First-principles data

S solute at the (10-11)[1-210] symmetrical tilt grain boundary in hcp Ru, interstitial site of lowest energy, 1 impurity atom per 0.66 nm² by r²SCAN (remark: this method missed its lab check) → segregation energy from a substitutional site in bulk Ru (negative if bound) 0.03 eV
tetragonal (P42/nmc) ZrO2 with Sc on 6.25% of the cation sites and compensating vacancies on 1.56% of the O sites, clamped to the polar phase's (111) plane at -3% biaxial strain, in its own lowest orientation, one quasi-random Zr30Sc2O63 cell by r²SCAN (remark: the same calculation in r2SCAN+rVV10 missed its lab check; the tetragonal cell is distorted, and is tetragonal only on average) → energy relative to the polar Pca21 film -48.1 meV per formula unit
SiH3(NiPr2) on β-Si3N4(0001) with surface coverages of 6.0 OH/nm² and 6.0 NH/nm², molecular adsorption, coverage 0.67 nm⁻² by rev-vdW-DF2//r2SCAN+rVV10 (remark: not checked against measurements; the surface is metastable, as it has a lower form) → adsorption energy (negative if bound) -0.69 eV
Ag on Sn's site in free-standing monolayer SnO by HSE06 (remark: the defect holds the carrier little better than the perfect sheet does; the carrier is lower when delocalised; an unsure charge correction; such values missed their lab check) → transition level above valence band (+2/+1) -0.61 eV, transition level below conduction band (+2/+1) 4.60 eV, transition level relative to the vacuum level (+2/+1) -6.71 eV
aqueous half-reaction [MoOF3(H2O)2] + e⁻ ⇌ [MoF3(OH)2(H2O)]⁻ by PBE0-D3(BJ)/SMD//B3LYP-D4 with no outer waters and a literature proton hydration energy (remark: the same calculation in ωB97M-V/SMD missed its lab check; the method's mean absolute error on like measurements is 0.38 V) → standard reduction potential vs SHE -0.50 V
monoclinic As2Te3, ruthenium interstitial defect (Ru_i) by r2SCAN+rVV10 with HSE06 band edges (remark: a lower state may be missing; unreliable, as a larger cell changes the relaxation energy greatly; this method missed its lab check on levels) → relaxation energy (electron capture at charge +1) 0.15 eV, mean phonon energy (electron capture at charge +1) 14 meV
wurtzite-type AlN with indium substituted on 8.33% of the cation sites, (0001) film, +2% epitaxial strain, one Al44In4N48 SQS supercell by PBEsol (remark: not checked against measurements) → lattice constant a 3.209 Å, lattice constant c 4.983 Å
gas-phase reaction ZnH(NH2) → Zn(NH2) + H by a collision-limit estimate on PBE0-D3(BJ) (remark: not checked against measurements) → log10 of an upper bound on the high-pressure rate constant in s⁻¹ (200 °C) -19.5, log10 of an upper bound on the high-pressure rate constant in s⁻¹ (300 °C) -13.3, log10 of an upper bound on the high-pressure rate constant in s⁻¹ (400 °C) -8.8